Simulation summary

At the transition-state theory on rev-vdW-DF2//r2SCAN+rVV10 level, RuO4 adsorbed on SiO2 (amorphous, dried, strained exposed Si, 1.4 free OH/nm²) (1.45 nm² surface unit cell) (remark: not checked against measurements; one patch of a glass that a learned potential made; the slab has a lower form) shows a k_B T² d ln k_des/dT for molecular desorption at 250 °C of 0.54 eV, a base-10 logarithm of the rate constant for desorption of the intact molecule in s⁻¹ at 150 °C of 10.3, a base-10 logarithm of the rate constant for desorption of the intact molecule in s⁻¹ at 250 °C of 11.6, a base-10 logarithm of the rate constant for desorption of the intact molecule in s⁻¹ at 350 °C of 12.4 and a base-10 logarithm of the rate constant for desorption of the intact molecule in s⁻¹ at 450 °C of 13.0. At the transition-state theory on ωB97M-V//r2SCAN+rVV10 level, bis(ethylcyclopentadienyl)ruthenium adsorbed on a full inhibitor layer of acetylacetone (enol) (bound by Hacac + NH2* → C5H7O2* + NH3; 3.4 per nm²) on amorphous Si3N4 with 4.3 NH2 and 4.3 NH per nm² (1.16 nm² cell) (remark: not checked against measurements; one patch of a glass that a learned potential made; the slab has a lower form; with estimated vibrations) shows a k_B T² d ln k_des/dT for molecular desorption at 250 °C of 0.78 eV, a base-10 logarithm of the rate constant for desorption of the intact molecule in s⁻¹ at 150 °C of 9.0, a base-10 logarithm of the rate constant for desorption of the intact molecule in s⁻¹ at 250 °C of 10.8 and a base-10 logarithm of the rate constant for desorption of the intact molecule in s⁻¹ at 350 °C of 12.0. According to transition-state theory on rev-vdW-DF2//r2SCAN+rVV10, bis(cyclopentadienyl)dimethylhafnium adsorbed on a full inhibitor layer of aniline (bound by aniline → C6H6N* + ½ H2; 2.0 per nm²), less one molecule per cell, on clean tungsten (110) surface (1.48 nm² surface unit cell) (remark: not checked against measurements; with estimated vibrations) has a k_B T² d ln k_des/dT for molecular desorption at 250 °C of 1.68 eV, a base-10 logarithm of the rate constant for desorption of the intact molecule in s⁻¹ at 150 °C of 0.3, a base-10 logarithm of the rate constant for desorption of the intact molecule in s⁻¹ at 250 °C of 4.1 and a base-10 logarithm of the rate constant for desorption of the intact molecule in s⁻¹ at 350 °C of 6.7. At the transition-state theory on optB88-vdW//r2SCAN+rVV10 level, TiCl4 adsorbed on clean ruthenium (0001) surface (1.01 nm² surface unit cell) (remark: not checked against measurements) shows a k_B T² d ln k_des/dT for molecular desorption at 250 °C of 2.79 eV, a base-10 logarithm of the rate constant for desorption of the intact molecule in s⁻¹ at 150 °C of -16.0, a base-10 logarithm of the rate constant for desorption of the intact molecule in s⁻¹ at 250 °C of -9.7, a base-10 logarithm of the rate constant for desorption of the intact molecule in s⁻¹ at 350 °C of -5.4 and a base-10 logarithm of the rate constant for desorption of the intact molecule in s⁻¹ at 450 °C of -2.3. According to transition-state theory on optB88-vdW//r2SCAN+rVV10, bis(ethylbenzene)molybdenum adsorbed on a full inhibitor layer of acetylacetone (enol) (bound by Hacac + OH* → C5H7O2* + H2O; 3.6 per nm²), less one molecule per cell, on amorphous Al2O3 with 7.2 OH per nm² (1.11 nm² cell) (remark: not checked against measurements; crowded by its periodic images; one patch of a glass that a learned potential made; the slab has a lower form; with estimated vibrations) has a k_B T² d ln k_des/dT for molecular desorption at 250 °C of 0.88 eV, a base-10 logarithm of the rate constant for desorption of the intact molecule in s⁻¹ at 150 °C of 7.9, a base-10 logarithm of the rate constant for desorption of the intact molecule in s⁻¹ at 250 °C of 9.9 and a base-10 logarithm of the rate constant for desorption of the intact molecule in s⁻¹ at 350 °C of 11.3.